DFT results

Compound, Symmetry, System, Method, Calculated band gap [eV]
ScPb2TaS6, Fm-3m, -, HSE, 0.81
trigonal Cd2HgSeTe2, #156, "(0001) biaxial strain, ε_∥ = +1.5%, ε_⊥ = 0", GGA-PBEsol, 0.00